Crystal; System; Theory; Remark; Result
CH3CH(CH3)O on Al-terminated gamma-TiAl(110); -; rev-vdW-DF2; this method missed its lab check; formation energy taking CH4(g), H2O(g) and H2(g) as reference states 0.62 eV
one added water molecule (whole or as two hydroxyls) in amorphous In2O3; at a site beside a void where it rests at charge 0 as two hydroxyls, with O bonded to In at 2.16 Å, In at 2.29 Å, In at 2.31 Å, and O bonded to In at 2.12 Å, In at 2.24 Å, In at 2.63 Å, Fermi level at the conduction band minimum, against water vapour; HSE06 (relaxed in HSE06); "a learned potential made the glass; not checked against measurements, and a related check on crystals missed; without dispersion; one site in one model"; defect formation energy, q = 0 -1.46 eV
atomic H adsorbed on Rh(111) precovered with 9.9 O per nm²; 1.01 nm² cell; r²SCAN+rVV10//rev-vdW-DF2; "the same calculation in rev-vdW-DF2 missed its lab check on clean surfaces; the search may have missed a lower arrangement of the layer; the slab's lower magnetic state isn't used"; "formation energy E_f with respect to gaseous H2 -0.16 eV; change in adsorption energy relative to the clean surface (positive = weaker binding) 0.47 eV"
adsorbed RuO on Ru(0001) with preadsorbed C at 3.9 atoms/nm²; cell cross-section 1.02 nm^2; RPBE//rev-vdW-DF2; "the same calculation in rev-vdW-DF2 missed its lab check on clean surfaces; the search may have missed a lower arrangement of the layer"; "formation energy relative to Ru(s), H2O(g) and H2(g) 1.15 eV; change in adsorption energy relative to the clean surface (positive = weaker binding) -0.05 eV"
Mo(CH3C(CH2)(CH3)N)((CH3)3CN) adsorbed on Mo/N-terminated β-Mo2N(001); -; r²SCAN+rVV10//rev-vdW-DF2; "the same calculation in rev-vdW-DF2 missed its lab check; the program warned about an electronic state"; formation energy referenced to solid Mo and gas-phase CH4, NH3 and H2 4.27 eV
SiH2I on the Si-terminated C49-TiSi2(021) surface (a < c < b); -; RPBE//rev-vdW-DF2; the same calculation in rev-vdW-DF2 missed its lab check; formation energy taking SiH4(g), HI(g) and H2(g) as reference states -1.01 eV
amorphous indium gallium zinc oxide (In:Ga:Zn = 3:1:1 in atomic ratio) with interstitial fluorine; site of a threefold-coordinated fluoride anion at charge -1, F–In distances of 2.16, 2.25 and 2.49 Å, Fermi energy at the conduction band edge, with respect to ½F2; DD-PBE0; "a learned potential made the glass; not checked against measurements; one site in one model"; defect formation energy, q = -1 -3.43 eV
F interstitial in amorphous In-Ga-O (In:Ga = 3:1); site occupied as fluoride at defect charge -1, F lying 2.02 Å from one Ga and 2.40 and 2.43 Å from two In cations, electron chemical potential at the CBM, ½F2 reference state; DD-PBE0; "a learned potential made the glass; not checked against measurements; one site in one model"; defect formation energy, q = -1 -2.78 eV
CH3C adsorbed on Si-terminated ZrSi2(021) (axes c < a < b); -; r²SCAN+rVV10//rev-vdW-DF2; the same calculation in rev-vdW-DF2 missed its lab check; formation energy relative to CH4(g) and H2(g) 1.62 eV
O interstitial in amorphous In-Ga-O (In:Ga = 1:1); at a site where it rests at charge 0 as a peroxide ion, with O bonded to Ga at 1.92 Å, Ga at 2.08 Å, In at 2.56 Å, and O bonded to Ga at 2.07 Å, In at 2.12 Å, Fermi level at the conduction band minimum, against ½O2; DFT-r2SCAN; "a learned potential made the glass; not checked against measurements, and a related check on crystals missed; one site in one model"; "defect formation energy, q = 0 1.02 eV; defect formation energy, q = -2 -0.14 eV"
SiH2Br_ads on molybdenum (321); -; optB88-vdW//rev-vdW-DF2; the same calculation in rev-vdW-DF2 missed its lab check; formation energy taking SiH4(g), HBr(g) and H2(g) as reference states -3.12 eV
F dopant at the O site of amorphous In-Ga-O with cation ratio In:Ga = 2:1; O site, d(O–Ga) = 1.87, 1.92 Å and d(O–In) = 2.24 Å in the pristine structure, EF = E_CBM, chemical potentials from ½F2 and ½O2; HISS; "a learned potential made the glass; not checked against measurements; one site in one model; may include the glass's own relaxation; includes a lasting rearrangement of the glass"; defect formation energy, q = -1 -0.30 eV
an interstitial O2 molecule in amorphous In-Zn oxide (In:Zn = 5:1); at a site beside a void where it rests at charge 0 as a triplet O2 molecule, with O bonded to In at 2.37 Å, In at 2.44 Å, and O bonded to no metal, Fermi level at the conduction band minimum, against O2 gas; DFT-r2SCAN; "a learned potential made the glass; not checked against measurements, and a related check on crystals missed; without dispersion; one site in one model; in a larger cell the conduction band may take its electrons"; defect formation energy, q = -2 0.82 eV
SiH3SiHSiH3 adsorbed on Ru/Si-terminated CsCl-type RuSi(110) precovered with 1.2 dmbd per nm²; 1.7 nm² cell, dmbd: 2,3-dimethylbutadiene; r²SCAN+rVV10//rev-vdW-DF2; "the same calculation in rev-vdW-DF2 missed its lab check on clean surfaces; a bond is so stretched that an adsorbate may be little more than its pieces; an adsorbed state may be short-lived"; formation energy relative to SiH4(g) and H2(g) -2.88 eV
NH2 on Al/Ir-terminated IrAl(110); -; optB88-vdW//rev-vdW-DF2; the same calculation in rev-vdW-DF2 missed its lab check; formation energy relative to NH3(g) and H2(g) -0.55 eV
a vacancy of Ta in amorphous TaN; mean over sites; DFT-r2SCAN; "not checked against measurements; a learned potential made the glass; sites were chosen for an easy hop of the host's atom"; E_form with bulk Ta as the reference 1.95 eV